Calculated properties

Ca₂AlSi (space group Amm2) | r2SCAN | ρλ figure of merit along the worst transport axis 87.6 ×10⁻¹⁶ Ω m²
Y₂Pt₃Ge (space group R3̄m) | r2SCAN (remark: metallic, and in good metals electrons carry most of the heat) | bulk modulus divided by modulus of rigidity 2.22 | longitudinal sound velocity 4.51 km s⁻¹ | shear wave velocity 2.39 km s⁻¹ | mean sound speed 2.67 km s⁻¹ | Θ_D 301 K | minimum phonon thermal conductivity 0.74 W/(m·K)
CaMgRuH6 (space group F-43m) | r2SCAN | nearest-neighbour Ru–H distance 1.69 Å | nearest-neighbour Ca–H distance 2.44 Å | nearest-neighbour Mg–H distance 2.44 Å
C₆H₈N₂S₄ (space group P2₁/c) | r2SCAN+rVV10 | number of electrons in occupied 3p states per S atom 3.9 | occupied S 3p band centre relative to the VBM -3.29 eV
TaNbFe₂Sb₂ (space group Pm) | r2SCAN | average QTAIM charge of Ta 1.15 e | average QTAIM charge of Nb 1.08 e | average QTAIM charge of Fe -0.74 e | average QTAIM charge of Sb -0.38 e
Zr₄O (space group R3̄) | r2SCAN | imaginary part of the dielectric constant due to interband transitions at 0.5 eV 59 | imaginary part of the dielectric constant due to interband transitions at 0.75 eV 43 | imaginary part of the dielectric constant due to interband transitions at 1 eV 38 | imaginary part of the dielectric constant due to interband transitions at 1.25 eV 35 | imaginary part of the dielectric constant due to interband transitions at 1.5 eV 31 | imaginary part of the dielectric constant due to interband transitions at 2 eV 24
Y₂PdPtIn₄ (space group Amm2) | r2SCAN | shear modulus G 42.3 GPa | Young's modulus (Y) 111 GPa | Poisson's coefficient ν 0.31 | crystal density 8.86 g/cm³ | B 94.9 GPa | universal anisotropy factor A_U 1.2
RbAg₂IrCl₆ (space group R3̄) | HSE06 | calculated minimum vertical gap between the valence and conduction bands 3.69 eV | calculated band gap including spin-orbit coupling 3.61 eV | calculated lowest direct bandgap including spin-orbit interaction 3.62 eV
Sc₂Pd₇Au₃ (space group Fmmm) | r2SCAN | mean atomic volume 16.1 Å3/atom
Sr₂Pd₃AuAs₄ (space group P4̄m2) | r2SCAN | number of electrons in occupied 4d states per Pd atom 9.3 | palladium 4d band centre (filled states only, Fermi level at zero) -3.36 eV | number of electrons in occupied 5d states per Au atom 9.7 | gold 5d band centre (filled states only, Fermi level at zero) -4.85 eV | number of electrons in occupied 4s states per As atom 1.7 | arsenic 4s band centre (filled states only, Fermi level at zero) -11.20 eV
P₁₁H₃ (space group Cm) | r2SCAN+rVV10 | mean atomic volume 19.1 Å3/atom
ZrNb₂Al (space group Cmcm) | r2SCAN | intensity reflection coefficient at 450 nm 51 % | intensity reflection coefficient at 550 nm 55 % | intensity reflection coefficient at 633 nm 59 % | intensity reflection coefficient at 650 nm 59 %
Cu₃ZnGa (space group Cmcm) | r2SCAN | DOS(E_F) 0.28 per eV per atom
CaAg11Zn (space group C2/m) | r2SCAN | formation energy from the elements -0.07 eV per atom
RbNa₂H₃ (space group Immm) | r2SCAN | principal component of the electric field gradient at the rubidium site 2.10 ×10²¹ V/m² | EFG asymmetry parameter η at the Rb site 0.26 | Rb NQCC (absolute value) 6.78 MHz | highest NQR transition frequency for Rb 3.43 MHz | principal component of the electric field gradient at the sodium site 0.33 ×10²¹ V/m² | EFG asymmetry parameter η at the Na site 0.02
Nb₆MoRu (space group Pm3̄) | r2SCAN | number of electrons in occupied 4d states per Nb atom 4.2 | niobium 4d band centre (filled states only, Fermi level at zero) -1.98 eV | number of electrons in occupied 4d states per Mo atom 5.2 | molybdenum 4d band centre (filled states only, Fermi level at zero) -1.87 eV | number of electrons in occupied 4d states per Ru atom 7.2 | ruthenium 4d band centre (filled states only, Fermi level at zero) -2.45 eV